Calculated properties

1. trigonal MnMo5Ru2C4N4 in P-3m1, no. 164, distant pair: DFT (r2SCAN) density of states within about 0.4 eV of the Fermi level 0.562 states/eV per atom
2. monoclinic ZrTi2V3C6 in C2/m, no. 12: PBEsol+DMFT largest lasting moment of a d shell in the paramagnet 0.157 μB, largest instantaneous moment of a d shell 1.727 μB
3. rhombohedral CrTi2NbN4 in R3m, no. 160, neutral N_i, supercell of 32 atoms: hybrid DFT (HSE06) (remark: doubtful) net spin moment of the cell 9.735 μB
4. KLuO2 in R-3m, (11-20) surface, 10.1 Å film: DFT (r2SCAN) surface energy 1.3 J/m²